B2 cobalt aluminide (under an applied pressure of 5 GPa) was studied in PBEsol, where its density of states within about 0.2 eV of the Fermi level equals 0.398 states/eV per atom, its mean Fermi velocity equals 3.316 10⁵ m/s, its Drude plasma energy (mean over directions) equals 4.084 eV and its resistivity times mean free path, ρλ (mean over directions) equals 16.97 10⁻¹⁶ Ω m².

rutile-type rhodium dioxide was studied in PBEsol, where its density of states within about 0.2 eV of the Fermi level equals 0.596 states/eV per atom, its shear modulus (Hill average) equals 100.6 GPa, its Young's modulus (Hill average) equals 268.4 GPa, its elastic constant C11 equals 307.5 GPa, its elastic constant C12 equals 252.3 GPa and its elastic constant C13 equals 193.2 GPa.